Computed values

Compound; Space group; Case; Theory; Remark; Formation energy [eV]
trigonal MoTiW2S8; No. 156; neutral H interstitial defect (H_i), 48-atom supercell, referenced to the pure elements; r²SCAN+D3(BJ); -; 0.12
triclinic AlGaHgS3Se; No. 1; neutral vacancy on the Ga sublattice (VGa), 35-atom supercell, referenced to the pure elements; r²SCAN+rVV10; -; 4.93
trigonal WVN2; No. 156; neutral vacancy on the W sublattice (v_W) (site 1 of 3), 48-atom supercell, referenced to the pure elements; DFT-PBEsol; -; 1.23
In2PSb; P3m1; neutral Sb vacancy (site 2 of 3), 36-atom cell, from the pure elements; DFT-PBEsol; doubtful; 1.62
tetragonal NiPt9Mg2; No. 123; neutral vacancy on the Pt sublattice (VPt) (site 4 of 4), 48-atom supercell, referenced to the pure elements; MACE-MPA-0 (machine-learned potential); -; 1.55
Zr6C3O2; C2/m; neutral Zr vacancy (site 2 of 2), 33-atom cell, from the pure elements; TM; doubtful: it includes the strain energy of another functional's geometry; 4.50
rhombohedral Bi3La8Te4Se; No. 166; neutral Se-on-Te antisite defect (SeTe) (site 1 of 2), 32-atom supercell, referenced to the pure elements; OFR2; doubtful: it includes the strain energy of another functional's geometry; -0.22
tetragonal ZnAg3Au12; No. 123; neutral vacancy on the Ag sublattice (VAg) (site 1 of 2), 32-atom supercell, referenced to the pure elements; DFT-PBEsol; -; 0.74
monoclinic Ta2Hf5C7; No. 12; neutral vacancy on the C sublattice (VC) (site 1 of 4), 42-atom supercell, referenced to the pure elements; PET-OMAD-S (machine-learned potential); -; 1.41
Sc2IrPd3Si4; P-4m2; neutral Ir vacancy, 40-atom cell, from the pure elements; DFT-PBEsol; -; 2.58
La5Ag2Zn; I4/mcm; neutral Ag vacancy, 32-atom cell, from the pure elements; DFT (r2SCAN); -; 1.09
In3Al2P3Sb2; Cm; neutral Sb-on-Al antisite (next to 4 P), 30-atom cell, from the pure elements; DFT (r2SCAN); -; 1.78
Y3Cu2Ga7; C2/m; neutral Cu vacancy, 36-atom cell, from the pure elements; DFT (r2SCAN); -; 0.47
La5Si2Te; Fmmm; neutral La vacancy (site 2 of 3), 32-atom cell, from the pure elements; DFT-PBEsol; -; 1.46
In5Bi; R32; neutral In-on-Bi antisite, 24-atom cell, In-rich; DFT (LDA); doubtful: it includes the strain energy of another functional's geometry; 0.24
Ni2CuAl5; R3m; neutral Al-on-Ni antisite (6-fold site), 32-atom cell, from the pure elements; DFT-PBEsol; -; 1.20